We ran r2SCAN+U, with Ho³⁺ and U = 5 eV on HoInCl6 (space group F222) (U: 5, valence: 3) and found that its r2SCAN+U band gap including 4f electrons is 4.16 eV.